{"formula": "gas-phase reaction SiH3(CH2SiMe3) → SiH2 + SiMe4", "xc": "transition-state theory on PBE0-D3(BJ)", "remark": "not checked against measurements", "lg(k∞/s⁻¹) at T = 200 °C": -17.6, "lg(k∞/s⁻¹) at T = 300 °C": -12.2, "lg(k∞/s⁻¹) at T = 400 °C": -8.4}
{"formula": "the gas-phase reaction InH2(SiH3) → InH + SiH4", "xc": "transition-state theory on PBE0-D3(BJ)", "remark": "not checked against measurements", "lg(k∞/s⁻¹) at T = 200 °C": -3.4, "lg(k∞/s⁻¹) at T = 300 °C": -0.7, "lg(k∞/s⁻¹) at T = 400 °C": 1.2}
{"formula": "gas-phase reaction ZnHPh → Zn + C6H6", "xc": "transition-state theory on CCSD(T)//PBE0-D3(BJ)", "remark": "not checked against measurements; a large T1 diagnostic", "lg(k∞/s⁻¹) at T = 200 °C": -22.4, "lg(k∞/s⁻¹) at T = 300 °C": -16.0, "lg(k∞/s⁻¹) at T = 400 °C": -11.5}
{"formula": "gas-phase reaction BMe2(OtBu) → BMe2(OH) + Me2C=CH2", "xc": "transition-state theory on ωB97M(2)//PBE0-D3(BJ)", "remark": "not checked against measurements", "lg(k∞/s⁻¹) at T = 200 °C": -11.6, "lg(k∞/s⁻¹) at T = 300 °C": -7.1, "lg(k∞/s⁻¹) at T = 400 °C": -4.0}
{"formula": "gas-phase reaction Si(NiPr2)(OMe)3 → SiH(OMe)3 + iPrN=CMe2", "xc": "transition-state theory on ωB97M-V//PBE0-D3(BJ)", "remark": "not checked against measurements", "lg(k∞/s⁻¹) at T = 200 °C": -19.5, "lg(k∞/s⁻¹) at T = 300 °C": -13.8, "lg(k∞/s⁻¹) at T = 400 °C": -9.8}
{"formula": "gas-phase reaction Sc(OEt)3 → Sc(OH)(OEt)2 + C2H4", "xc": "transition-state theory on CCSD(T)//PBE0-D3(BJ)", "remark": "not checked against measurements", "lg(k∞/s⁻¹) at T = 200 °C": -18.2, "lg(k∞/s⁻¹) at T = 300 °C": -12.6, "lg(k∞/s⁻¹) at T = 400 °C": -8.7}
{"formula": "gas-phase reaction Ag(OEt) → AgH + MeCHO", "xc": "transition-state theory on CCSD(T)//PBE0-D3(BJ)", "remark": "not checked against measurements", "lg(k∞/s⁻¹) at T = 200 °C": 0.7, "lg(k∞/s⁻¹) at T = 300 °C": 2.9, "lg(k∞/s⁻¹) at T = 400 °C": 4.5}
{"formula": "the gas-phase reaction InMe2(OtBu) → InMe2(OH) + Me2C=CH2", "xc": "transition-state theory on ωB97M(2)//PBE0-D3(BJ)", "remark": "not checked against measurements", "lg(k∞/s⁻¹) at T = 200 °C": -14.2, "lg(k∞/s⁻¹) at T = 300 °C": -9.3, "lg(k∞/s⁻¹) at T = 400 °C": -5.8}
{"formula": "gas-phase reaction Se(OEt)2 → SeH(OEt) + MeCHO", "xc": "transition-state theory on r2SCAN-D4//PBE0-D3(BJ)", "remark": "not checked against measurements", "lg(k∞/s⁻¹) at T = 200 °C": -4.2, "lg(k∞/s⁻¹) at T = 300 °C": -1.2, "lg(k∞/s⁻¹) at T = 400 °C": 1.0}
{"formula": "gas-phase reaction GeMe3(OiPr) → GeMe3(OH) + propene", "xc": "transition-state theory on ωB97M(2)//PBE0-D3(BJ)", "remark": "not checked against measurements", "lg(k∞/s⁻¹) at T = 200 °C": -15.3, "lg(k∞/s⁻¹) at T = 300 °C": -10.2, "lg(k∞/s⁻¹) at T = 400 °C": -6.6}
{"formula": "gas-phase reaction AlH2Me → AlH + CH4", "xc": "transition-state theory on ωB97M-V//PBE0-D3(BJ)", "remark": "not checked against measurements", "lg(k∞/s⁻¹) at T = 200 °C": -20.9, "lg(k∞/s⁻¹) at T = 300 °C": -14.7, "lg(k∞/s⁻¹) at T = 400 °C": -10.4}
{"formula": "gas-phase reaction Pb(NEt2)4 → Pb(NHEt)(NEt2)3 + C2H4", "xc": "transition-state theory on PBE0-D3(BJ)", "remark": "not checked against measurements", "lg(k∞/s⁻¹) at T = 200 °C": -11.2, "lg(k∞/s⁻¹) at T = 300 °C": -6.9, "lg(k∞/s⁻¹) at T = 400 °C": -3.9}